First-principles data

Task: estimate the r2SCAN + T-matrix and Boltzmann transport result for vanadium at the silicon position in 4H-silicon carbide [P6_3mc, No. 186] (4H, Si(k) site, charge state -1, 2 unpaired electrons, free-carrier scattering neglected, defect concentration 1 × 10²⁰ cm⁻³) (remark: this method missed its lab check on dopants that give free carriers; leaves out scattering by the defect's spin or reorientation).
Answer: average phonon-defect scattering rate at 2 THz due to the mass difference only 0.050 ns⁻¹, average phonon-defect scattering rate at 3 THz due to the mass difference only 0.29 ns⁻¹, average phonon-defect scattering rate at 4 THz due to the mass difference only 1.1 ns⁻¹, average phonon-defect scattering rate at 6 THz due to the mass difference only 11 ns⁻¹, average phonon-defect scattering rate at 8 THz due to the mass difference only 77 ns⁻¹ and average phonon-defect scattering rate at 12 THz due to the mass difference only 37 ns⁻¹